DFT results

| Formula | Space group | Case | Theory | Remark | Result |
|---|---|---|---|---|---|
| α-quartz SiO2 | P3221 | S on O's site, charge 0 | r2SCAN meta-GGA | such values missed their lab check | initial-state O 1s binding-energy shift from the perfect crystal (one atom 3.2 Å from the defect's centre) -0.11 eV; initial-state O 1s binding-energy shift from the perfect crystal (one atom 3.4 Å from the defect's centre) -0.02 eV; initial-state O 1s binding-energy shift from the perfect crystal (one atom 3.8 Å from the defect's centre) 0.09 eV; initial-state O 1s binding-energy shift from the perfect crystal (one atom 4.9 Å from the defect's centre) -0.10 eV |
| dissociation of adsorbed SiHOC(CH3)(CHC(CH3)(O)) into acac* and SiH* on Co(0001) | - | acac: acetylacetonate | optB88-vdW//rev-vdW-DF2 | not checked against measurements | reaction energy (each species adsorbed separately) 0.19 eV |
| CH3CHCHCH2* → CH2CHCHCH2* + H* on Mo(110) | - | - | rev-vdW-DF2 | - | C-H distance in the transition state (breaking bond) 1.53 Å; magnitude of the transition state's imaginary frequency (rigid slab) 967 cm-1; net Bader charge on the adsorbate in the transition state -1.03 e; zero-point correction to the forward barrier -0.13 eV |
| Al | Fm-3m | Cu-F pair (Cu on Al's site and F off-centre on a vacant Al site), 108-site supercell, 4.51 Å apart, on lattice sites 4.88 Å apart, sharing 1 host neighbour, F beside 3 Al | r2SCAN meta-GGA | - | change in the relaxation volume on pairing 1.0 Å³; largest displacement of a host atom 0.23 Å; Bader charge of Cu -0.87 e; shortest Cu-Al distance 2.68 Å; displacement of Cu off the lattice site 0.13 Å; Bader charge of F -1.04 e |
| gaseous BF2Br | - | name: bromodifluoroborane | ωB97X-D3(BJ) | - | B-F distance (center to ligand) 1.315 Å; B-Br distance 1.904 Å; Br-B-F angle 120 degrees; F-B-F angle 119 degrees |
| bare W(110) surface | - | reaction Hf(OtBu)4 → Hf(OtBu)3* + OtBu* (Hf(OtBu)4 = tetrakis(tert-butoxo)hafnium) at a full inhibitor layer of ethanol (bound by EtOH → C2H5O* + ½ H2; 6.7 per nm²), less one molecule per cell,, 1.48 nm² periodic slab, gas held at 10 Pa | transition-state theory on r²SCAN+rVV10 | not checked against measurements; a higher saddle may lie on the way; an inhibitor lifts off the surface, over an unknown barrier; from a constrained structure, not a true saddle; includes a rearrangement of the surface; the inhibitors move aside, over an unknown barrier; the reference layer relaxed to a lower form; with estimated vibrations | log10 of the prefactor of the reaction from the adsorbed state in s⁻¹ (250 °C) 9.8; log10 of the rate constant of the reaction from the adsorbed state in s⁻¹ (250 °C) -9.0 |
| rock salt Al0.83Sc0.17N with compensating vacancies on 4.17% of the cation sites and compensating vacancies on 4.17% of the N sites | - | fully relaxed, single Al38Sc8N46 SQS | r²SCAN+rVV10 | - | lattice constant a 4.136 Å |
| amorphous In-Ga-O with In:Ga = 1:1 | - | O atom (bonded to 2 In and 1 Ga; 3.52 Å from the defect) at an O vacancy (charge 0; the missing O was bonded to 4 In; nearest metals In at 1.7 Å, In at 2.1 Å, In at 2.5 Å, In at 2.6 Å and Ga at 3.8 Å) | LAK on r²SCAN geometries | such values missed their lab check; a learned potential made the glass; includes a lasting rearrangement of the glass | quadrupole coupling C_Q of ¹⁷O 5.35 MHz |
| low-density amorphous InGaZnO4 (5.53 g/cm³) | - | O atom (bonded to 2 In, 1 Ga and 1 Zn; 2.99 Å from the defect) at an O vacancy holding one H (charge -1; as H on metal; the missing O was bonded to 1 In, 1 Ga and 1 Zn; nearest metals Ga at 1.8 Å, Zn at 1.9 Å, In at 2.6 Å, Ga at 2.8 Å and Ga at 3.4 Å) | LAK on r²SCAN geometries | such values missed their lab check; a learned potential made the glass; metals trap two of the electrons, and in HSE06 such forms are almost never as stable as charge +1 | quadrupole coupling C_Q of ¹⁷O -2.07 MHz |
| 10-cation-layer rutile (P42/mnm) TiO2(001) slab in vacuum | - | clean slab | LDA on r²SCAN+rVV10 geometries | not checked against measurements; these methods wrongly put other TiO2 phases below rutile | energy relative to the bulk rutile (P42/mnm) phase 416.6 meV per cation |
| SiO2 on relaxed Si0.25Ge0.75(001) | - | O atom (bonded to 2 Si at 1.62 to 1.63 Å with an angle of 137°; 5.7 Å into the amorphous SiO2 from the interface) in a stack | PBEsol ΔSCF on HSE06 geometries | atoms' shifts narrowly missed their lab check; one small model of the interface; the alloy is an ordered stand-in | core-level O 1s binding-energy shift (relative to the mean line inside the amorphous SiO2) -0.01 eV; initial-state part of the O 1s shift (relative to the mean line inside the amorphous SiO2) 0.05 eV; final-state (screening) part of the O 1s shift (relative to the mean line inside the amorphous SiO2) -0.06 eV |
| quartz-type germania | - | vacancy–hydrogen complex (V_O–H_i), charge 0, spin 1/2, about C1 symmetry, nucleus: O with 2 Ge at 1.73 to 1.78 Å, 3.97 Å from the atom with the most spin | HSE06 hybrid DFT | this charge is never the stable one | net p spin on the atom (in its PAW sphere) 0.048 electrons |
| acac overlayer on the (0001) face of ruthenium | - | 1.02 nm² cell, acac: acetylacetonate | rev-vdW-DF2 | - | work function (1.0 per nm²) 4.53 eV; mean Bader charge per adsorbate (1.0 per nm²) -1.05 e; work function (2.0 per nm²) 3.73 eV; mean Bader charge per adsorbate (2.0 per nm²) -0.80 e; work function (2.9 per nm²) 3.10 eV; mean Bader charge per adsorbate (2.9 per nm²) -0.77 e |
| otherwise clean Ge(001)-2×1 with in-plane strain ε∥ = +1.5% | - | reaction Cl* + H* → HCl(g) (recombinative desorption) at the two atoms of one dimer (Ge-Cl and Ge-H), periodic surface cell, 2.64 nm² | rev-vdW-DF2//r²SCAN+rVV10 | not checked against measurements | reaction energy (to the separated products) 1.60 eV; reaction energy (to the adsorbed products, before desorption) 1.35 eV; desorption energy of the gaseous product 0.25 eV |
| monoclinic (P21/c) ZrO2 | - | clamped to the polar phase's (011) plane at -2% biaxial strain, in its own lowest orientation | r²SCAN+rVV10 | - | mean Bader charge of Zr 2.69 e; mean Bader charge of O -1.34 e |
| amorphous WO3 with an OH density of 4.1 nm⁻², as a model of native W oxide | - | 3-hexyne adsorbed, simulation cell cross-section 1.46 nm² | optB88-vdW//r²SCAN+rVV10 | not checked against measurements; one patch of a glass that a learned potential made | molecular adsorption energy (negative if bound) -1.04 eV |
| amorphous HfO2 surface bearing 6.7 OH groups per nm² | - | reaction O-H* + SiMe2(nBu)(NMe2) → O-SiMe2(nBu)* + HNMe2 (SiMe2(nBu)(NMe2) = butyl(dimethylamino)dimethylsilane), simulation cell cross-section 1.19 nm² | r²SCAN+rVV10 | one patch of a glass that a learned potential made | H-N distance at the transition state (a bond that the reaction forms) 1.03 Å; Si-O distance at the transition state (a bond that the reaction forms) 2.43 Å; O-H distance at the transition state (a bond that the reaction breaks) 1.95 Å; Si-N distance at the transition state (a bond that the reaction breaks) 1.92 Å; lower bound on the transition state's imaginary frequency 80 cm-1; zero-point correction to the transition-state energy (relative to the separated reactants) 0.16 eV |
| beta-Si3N4 (0001) with 6.0 OH and 6.0 NH groups per nm² | - | Hf(NO3)4 adsorbed, simulation cell cross-section 1.50 nm² | transition-state theory on ωB97M-V//r²SCAN+rVV10 | not checked against measurements; includes a surface proton's move; the slab has a lower form | Arrhenius activation energy of molecular desorption (250 °C) 1.84 eV; log10 of the rate constant of molecular desorption in s⁻¹ (150 °C) -2.7; log10 of the rate constant of molecular desorption in s⁻¹ (250 °C) 1.5; log10 of the rate constant of molecular desorption in s⁻¹ (350 °C) 4.3; log10 of the rate constant of molecular desorption in s⁻¹ (450 °C) 6.3 |
| polar orthorhombic (Pca21) Hf0.5Zr0.5O2 with Pb on 6.25% of the cation sites and compensating vacancies on 3.12% of the O sites | - | stress-free, one quasi-random Hf15Zr15Pb2O62 cell, lowest unconstrained path found for polarization reversal in 32 formula units | r²SCAN+rVV10 | not checked against measurements | switching barrier 29.2 meV per formula unit |
| (110) face of silicon in which every outermost atom carries one hydrogen atom | - | reaction PH2(tBu) → PH(tBu)* + H* (opening one of the surface's Si-Si bonds; PH2(tBu) = (tert-butyl)phosphine), simulation cell cross-section 1.25 nm² | r²SCAN+rVV10 | not checked against measurements | reaction energy (from the separated reactants to the adsorbed products) 0.14 eV |
| Rh(111) with 9.1×10¹⁴ cm⁻² F adsorbed on the terrace | - | etch step *RhF + *F → RhF2(g) (the Rh is an adatom, and takes F from the terrace), 0.99 nm^2 surface supercell | r²SCAN+rVV10 | not checked against measurements; its electronic state is in doubt; r2SCAN+rVV10's magnetism here may be an artefact; the open-shell product is less sure | desorption energy of the gaseous product 2.57 eV; desorption energy of the gaseous product (from its lowest adsorbed form found) 2.79 eV |
| C_Si near the 4H-SiC(1-100)/SiO2 interface | - | in 4H-SiC, d = 2.0 Å from interface 1, site CN = 4 (C) | HISS | one site in one model; the same calculation in HSE06 missed its lab check | effective correlation energy U (charge 0) 2.60 eV; effective correlation energy U (charge -1) 0.63 eV |
| aqueous-phase Ge–H bond breaking by the OH⁻ ion in GeH(GeH3)2-H (a molecular model of germanium) | - | 3 additional explicit water molecules, 1 M etchant, direct pathway without adduct formation | B3LYP-D4/C-PCM | this method missed its lab check; rough, as its top isn't a saddle; ωB97M-V's barriers for Ge and SiGe are far above those from measured etch rates | Gibbs energy rise at 25 °C (between the two points that set ωB97M-V's barrier) 138.6 kJ/mol |
| one F-for-Si substitution 0.5 Å deep in tetragonal MoSi2(112) with Si termination | - | relaxed F position: off-site | rev-vdW-DF2 | this method missed its lab check on pure metals; metastable, as a structure with a displaced host atom lies lower | substitution energy (F taken from gaseous HF minus ½ H2, Si returned to solid Si) -0.09 eV; segregation energy (from the like site 4.4 Å deep, negative if this site is favored) -3.44 eV |